Formula	Space group	System	Theory	Remark	Result
ZnInSbTe	P3m1, trigonal	-	r²SCAN+rVV10	-	formation energy per atom -0.25 eV/atom
Fe3GaO6	P-1, triclinic	-	r²SCAN+U	-	total magnetic moment per atom 0.00 μB per atom
ZrMoGa3	Pmma, orthorhombic	-	r2SCAN	-	formation energy per atom -0.31 eV/atom
MgSi5	P3, trigonal	-	r2SCAN	-	density 2.22 g cm⁻³; energy relative to competing phases 118 meV atom⁻¹; cohesive energy per atom 4.11 eV/atom; Fermi-level density of states 0.09 per eV per atom
K2Pt3TiCl12	P-1, triclinic	-	HSE06	-	calculated bandgap energy 2.61 eV
hexagonal nickel selenide	-	-	r²SCAN+rVV10	-	maximum local magnetic moment 1.12 Bohr magnetons; magnetization 0.00 T; energy change from FM to the most stable non-FM ordering -160.8 meV per magnetic atom
FeAlBO4	Pnma, orthorhombic	-	r²SCAN+U	-	formation energy per atom -2.62 eV/atom
GaTa3N6	P1, triclinic	-	r2SCAN	-	total magnetic moment per atom 0.00 μB per atom
Sr3Ni8B8	P-1	-	r2SCAN	-	mean atomic volume 13.5 A^3/atom
AgAt (silver astatide)	F-43m, cubic	-	r²SCAN+rVV10	-	modulus of rigidity (G) 4 GPa; Young's modulus E 10 GPa
Cu2Ge2MoTe5	P1, triclinic	-	r²SCAN+rVV10	-	density 6.42 g cm⁻³; energy relative to competing phases 38 meV atom⁻¹; cohesive energy per atom 3.61 eV/atom; Fermi-level density of states 0.13 per eV per atom
ScPtAl2	P4/mmm, tetragonal	-	r2SCAN	-	mean atomic volume 16.8 A^3/atom
Ag2PtZrO5	C2/m	-	r2SCAN	-	total magnetic moment per atom 0.00 μB per atom
ErMnRu2B4	P-6m2, hexagonal	-	r2SCAN	-	density 8.51 g cm⁻³; energy relative to competing phases 274 meV atom⁻¹; Fermi-level density of states 0.50 per eV per atom
BaCa2(AsO4)2	R-3	-	r2SCAN	-	total magnetic moment per atom 0.00 μB per atom
CaCl2	P42/mnm	type: fluorite	the RPA on a second structure type (on r²SCAN's orbitals)	-	relative energy of the fluorite phase in the random-phase approximation 31 meV atom⁻¹; absolute RPA energy difference with respect to the fluorite structure 31 meV atom⁻¹
Y4FeTaO10	Pm	-	r²SCAN+U	-	formation energy per atom -3.47 eV/atom
Sc2WTe5	C2/m, monoclinic	-	r²SCAN+rVV10	-	total magnetic moment per atom 0.00 μB per atom
CoS	Pa-3	-	r2SCAN	-	calculated bandgap energy 0.68 eV
V2Cr4Ga3N3	Cmcm, orthorhombic	element: N, hole: whole	r²SCAN, with a whole hole	may be 1 to 2 eV off in a magnet with no gap	energy of the first inflection in the nitrogen K-edge XANES in the full core-hole (FCH) approximation 397.6 eV; position of the first N K-edge XANES peak (full core hole) 399.6 eV; N K-edge XANES main peak position with a full core hole 399.6 eV
Ag2PtSe3	P-31m, trigonal	no spin	r²SCAN+rVV10	-	mean atomic volume 22.7 A^3/atom
Ni2PdSnO5	Pm, monoclinic	-	r²SCAN+U+rVV10	-	total magnetic moment per atom 0.06 μB per atom
CuSc3O5	P-1, triclinic	-	r2SCAN	-	total magnetic moment per atom 0.00 μB per atom
Li4Hg2O3	C2/m, monoclinic	-	r2SCAN	-	formation energy per atom -1.45 eV/atom